Computed values

monoclinic NiO<sub>4</sub>Te (space group P2/c) by r2SCAN+U => shear modulus 85 GPa, Young's modulus 218 GPa
La6WO12 (space group R-3) by Boltzmann equation in the hybrid HSE06 => share of the lattice thermal conductivity that is tunnelling between modes at 300 K by the Boltzmann equation in HSE06 14.73 %, ratio of the best direction's lattice thermal conductivity to the worst's at 300 K by the Boltzmann equation in HSE06 1.17, lattice thermal conductivity in its worst direction at 300 K by the Boltzmann equation in HSE06 2.83 W/(m K), mean width of the phonons, as a share of their frequency, at 300 K by the Boltzmann equation in HSE06 3.09 %, mean lattice thermal conductivity at 300 K by the Boltzmann equation in HSE06 2.99 W/(m K), mean lattice thermal conductivity in HSE06 at 300 K in grains of 20 nm 1.61 W/(m K)
orthorhombic CsTe<sub>3</sub>YZn (space group Cmcm) by r2SCAN+rVV10 => lattice thermal conductivity in its best direction at 300 K by the Boltzmann equation in r2SCAN 1.95 W/(m K)
orthorhombic Cu<sub>3</sub>Se<sub>2</sub>Te<sub>2</sub>V (space group Cmm2) by r2SCAN+rVV10 => density 5.89 g/cm³, energy above competing phases 2 meV/atom, cohesive energy 3.88 eV/atom
Ag2CdSiSe3S (space group P1) by r2SCAN meta-GGA => density 5.25 g/cm³, energy above competing phases 22 meV/atom, cohesive energy 3.23 eV/atom
tetragonal Cu<sub>2</sub>FePbSe<sub>4</sub> (space group I-42m) by r2SCAN meta-GGA => shear modulus 16 GPa, Young's modulus 44 GPa
Sr(N3)2 (space group Fddd) by r2SCAN meta-GGA => electron effective mass 0.87 electron masses
RbTbZnTe3 (space group Cmcm) by r2SCAN+rVV10 => shear modulus 13 GPa, Young's modulus 33 GPa
hexagonal cadmium hydroxide by r2SCAN+D4 => static dielectric constant 7.5
tetragonal SeTeZn<sub>2</sub> (space group P-4m2), temperature: 300, bands: hse06, carriers: electrons, doping: 19 by phonons at Γ and the response to a field (r2SCAN+rVV10) => static permittivity, as AMSET was given it 10.0, polar phonon's effective energy 28 meV
hexagonal Co<sub>3</sub>InSn<sub>2</sub> (space group P6/mmm) by DFT (PBEsol) (remark: the magnetic order is undecided) => largest atomic moment 0.30 μB, magnetisation 0.10 T, size of the spin polarisation at Fermi level 64 %, lead of parallel spins over the best other order 0.0 meV per magnetic atom
tetragonal Ag<sub>2</sub>MnS<sub>4</sub>Si (space group I-4), start: HSE06 by spin-polarised G₀W₀@HSE06 (with r2SCAN+U's spin-orbit coupling added) => band gap by G0W0 from HSE06 with spin-orbit coupling 3.36 eV, splitting of the conduction edge between the spins by G0W0 from HSE06 with spin-orbit coupling 0.00 eV, margin from the conduction edge up to the lowest empty d level by G0W0 from HSE06 with spin-orbit coupling 1.11 eV